PBEsol gives Zr5Sc3Pb8 in Cm a density of electronic states g(E) within roughly 0.4 eV on either side of the Fermi level of 0.524 states/eV per atom and an enthalpy of mixing ΔH_mix from the Pnma end members ScPb and ZrPb of -2.822 meV per atom.

r2SCAN predicts that a lead-on-indium substitution (Pb_In) (site 2 of 2) in In3AlAs4 in R-3m, no. 166 (1 in every 12 substituted) has a density of electronic states g(E) within roughly 0.4 eV on either side of the Fermi level of 0.445 states/eV per atom.

r2SCAN gives Pt substituting for Ni (next to 4 Ir and 8 Ni) in IrNi6Cu in P4/mmm (1 in 24) a density of electronic states g(E) within roughly 0.4 eV on either side of the Fermi level of 1.031 states/eV per atom, a spin polarization P close to the Fermi level of -48.05 % and a highest spin moment of any atom of 0.832 μB.

HSE06 predicts that a neutral niobium-on-molybdenum antisite defect (Nb_Mo) (8-fold site) in Nb5Mo4Al in P4/mmm, no. 123 (40-atom host supercell) has a density of electronic states g(E) within roughly 0.4 eV on either side of the Fermi level of 0.512 states/eV per atom.

AM05 predicts that LaUW2B8 in Amm2, no. 38 has a density of electronic states g(E) within roughly 0.4 eV on either side of the Fermi level of 0.587 states/eV per atom, a spin polarization P close to the Fermi level of 7.15 % and a highest spin moment of any atom of 0.230 μB.

r2SCAN+rVV10 gives a gold-on-platinum substitution (Au_Pt) (next to 5 Ag and 3 Pt) in Sr2Pt5Ag5 in Pmmm, no. 47 (1 in every 10 substituted) a density of electronic states g(E) within roughly 0.4 eV on either side of the Fermi level of 0.337 states/eV per atom.

r2SCAN gives a carbon-on-boron substitution (C_B) (site 2 of 2) in Co5NiB2 in Pmn2_1, no. 31 (1 in every 8 substituted) a density of electronic states g(E) within roughly 0.4 eV on either side of the Fermi level of 0.784 states/eV per atom, a spin polarization P close to the Fermi level of -61.34 %, a net magnetic moment of the simulation cell (spin only) of 30.04 μB and a highest spin moment of any atom of 1.607 μB.

r2SCAN+SOC predicts that a silicon-on-aluminum substitution (Si_Al) in Zn7Al in Fm-3m, no. 225 (1 in every 4 substituted) has a density of electronic states g(E) within roughly 0.4 eV on either side of the Fermi level of 0.297 states/eV per atom.

optB86b-vdW gives a lithium-on-aluminum substitution (Li_Al) (site 1 of 3) in orthorhombic MnAl6 (1 in every 24 substituted) a density of electronic states g(E) within roughly 0.4 eV on either side of the Fermi level of 0.420 states/eV per atom.

PBEsol predicts that Mg2In5Bi in Pbam, no. 55 has a density of electronic states g(E) within roughly 0.4 eV on either side of the Fermi level of 0.449 states/eV per atom.

PBEsol gives an aluminum-on-mercury substitution (Al_Hg) in HgCr2Se4 in I4_1/amd, no. 141 (1 in every 4 substituted) a density of electronic states g(E) within roughly 0.4 eV on either side of the Fermi level of 0.233 states/eV per atom, a spin polarization P close to the Fermi level of 37.14 %, a net magnetic moment of the simulation cell (spin only) of 24.2 μB and a highest spin moment of any atom of 2.932 μB.

OFR2 gives a neutral silicon-site vacancy (V_Si) in BaAl2Si2 in I4/mmm, no. 139 (25-atom host supercell) a density of electronic states g(E) within roughly 0.4 eV on either side of the Fermi level of 0.327 states/eV per atom.

optB86b-vdW predicts that Ca2Ir3Si in R-3m, no. 166 has a density of electronic states g(E) within roughly 0.4 eV on either side of the Fermi level of 0.662 states/eV per atom.

SG4 gives a neutral interstitial boron atom (B_i) in Pt2Ni6Ge3Si5 in Pm, no. 6 (32-atom host supercell) a density of electronic states g(E) within roughly 0.4 eV on either side of the Fermi level of 0.332 states/eV per atom.

MS1 predicts that a neutral titanium-site vacancy (V_Ti) in HfTiN2 in P6_3/mmc, no. 194 (32-atom host supercell) has a density of electronic states g(E) within roughly 0.4 eV on either side of the Fermi level of 0.196 states/eV per atom.

HSE06 gives a gold-on-ruthenium substitution (Au_Ru) in LaRuSi2 in P2_1/m, no. 11 (1 in every 8 substituted) a density of electronic states g(E) within roughly 0.4 eV on either side of the Fermi level of 0.280 states/eV per atom.